* amorphous Ge27As22Se51: r²SCAN+rVV10 (remark: a learned potential made the glass) ρ 4.483 g/cm³, E-modulus 22.3 GPa, mean coordination number (MCN) 2.76, average nearest-neighbor bond length 2.421 Å, per-atom formation energy -0.112 eV/atom
* amorphous B48Si37Ge15 oxide: r²SCAN+rVV10 (remark: a learned potential made the glass) ρ 2.298 g/cm³, E-modulus 37.4 GPa, mean number of nearest neighbours around a cation 3.52, average nearest-neighbor bond length 1.539 Å, per-atom formation energy -2.56 eV/atom
* amorphous Ge46Ga15Te39: r²SCAN+rVV10 (remark: a learned potential made the glass) ρ 5.386 g/cm³, E-modulus 41.7 GPa, mean coordination number (MCN) 3.38, average nearest-neighbor bond length 2.602 Å, per-atom formation energy -0.00872 eV/atom
* amorphous Ge27Se22Te51: DFT (r2SCAN) (remark: a learned potential made the glass) ε_s 18.2
* amorphous Zn0.7In0.13Ga0.12Sn0.05O1.175: DFT (r2SCAN) (remark: a learned potential made the glass) ε_s 13.6
* amorphous La0.91Zr0.09O1.545: DFT (r2SCAN) (remark: a learned potential made the glass) ε_s 26.2
* amorphous Zr0.59Y0.31Ta0.1O1.895: DFT (r2SCAN) (remark: a learned potential made the glass) ε_s 24.1
* amorphous Ge10S5Sb9Te76: r²SCAN+rVV10 (remark: a learned potential made the glass) ρ 5.531 g/cm³, E-modulus 19.6 GPa, mean coordination number (MCN) 2.50, average nearest-neighbor bond length 2.769 Å, per-atom formation energy 0.0517 eV/atom
* amorphous Si59Sr24La17 oxynitride with 34% N: DFT (r2SCAN) (remark: a learned potential made the glass) ε_s 11.7
* amorphous Al0.47Ti0.3Hf0.15Lu0.08O1.725: DFT (r2SCAN) (remark: a learned potential made the glass) ε_s 16.4
* amorphous S13Sb40Se47: DFT (r2SCAN) (remark: a learned potential made the glass) ε_s 29.0
* melt-quenched amorphous Hf13.1Ta11.5La8.2O67.2: DFT (r2SCAN) (remark: a learned potential made the glass) ε_s 20.6
* amorphous Si0.39Sr0.39Ta0.22OxNy (N/(N+O) = 0.23): a learned potential ρ 4.691 g/cm³, atom density 65.96 atoms/nm³, mean cation co-ordination number 5.393
* amorphous Ag5Sb19Se62Si14: r²SCAN with HSE06's shift (remark: a learned potential made the glass) refractive index at 1550 nm 2.748
* amorphous Ga8Se73Te19: r²SCAN+rVV10 (remark: a learned potential made the glass) ρ 4.612 g/cm³, E-modulus 15.1 GPa, mean coordination number (MCN) 2.27, average nearest-neighbor bond length 2.460 Å, per-atom formation energy -0.0406 eV/atom
* amorphous In0.59Sn0.21Zn0.2O1.505: DFT (r2SCAN) (remark: a learned potential made the glass) ε_s 15.1
* amorphous Hf0.93Ba0.07O1.93: r²SCAN with HSE06's shift (remark: a learned potential made the glass) calculated Tauc gap energy E_T 5.48 eV, refractive index at 633 nm 2.064
* amorphous Al0.8Ge0.2O1.6: r²SCAN+rVV10 (remark: a learned potential made the glass) ρ 3.572 g/cm³, E-modulus 143 GPa, mean number of nearest neighbours around a cation 4.65, average nearest-neighbor bond length 1.810 Å, per-atom formation energy -2.87 eV/atom
* amorphous Si0.63Y0.37O1.815: r²SCAN+rVV10 (remark: a learned potential made the glass) ρ 3.448 g/cm³, E-modulus 77.9 GPa, mean number of nearest neighbours around a cation 4.91, average nearest-neighbor bond length 1.962 Å, per-atom formation energy -3.29 eV/atom
* amorphous Bi0.51Ti0.49O1.745: r²SCAN with HSE06's shift (remark: a learned potential made the glass) calculated Tauc gap energy E_T 3.76 eV, refractive index at 633 nm 2.400
* amorphous In0.31Ga0.29Zn0.29Sn0.11O1.41: DFT (r2SCAN) (remark: a learned potential made the glass) ε_s 13.3
* amorphous Si0.48La0.21Y0.18Al0.13O1.74: r²SCAN+rVV10 (remark: a learned potential made the glass) ρ 3.978 g/cm³, E-modulus 83.8 GPa, mean number of nearest neighbours around a cation 5.22, average nearest-neighbor bond length 2.075 Å, per-atom formation energy -3.37 eV/atom
* amorphous Si0.92Zn0.08O1.92: r²SCAN with HSE06's shift (remark: a learned potential made the glass) calculated Tauc gap energy E_T 6.33 eV, refractive index at 633 nm 1.486
* amorphous Sb39P11Te50: r²SCAN with HSE06's shift (remark: a learned potential made the glass; this method failed a lab check: Tauc gap, between like materials) calculated Tauc gap energy E_T 0.642 eV